Computed values

Task: estimate the r2SCAN meta-GGA result for a Ga atom (bonded to 4 O; 3.88 Å from the defect) at an O vacancy (charge 0; the missing O was bonded to 1 In, 2 Ga and 1 Zn; nearest metals Ga at 1.6 Å, In at 2.1 Å, Ga at 2.2 Å, Zn at 2.5 Å and Ga at 2.9 Å) in amorphous InGaZnO4 of low density (4.75 g/cm³) (remark: such values missed their lab check; a learned potential made the glass).
Answer: nuclear quadrupole coupling constant C_Q of ⁷¹Ga 8.7 MHz and electric-field-gradient (EFG) asymmetry η 0.70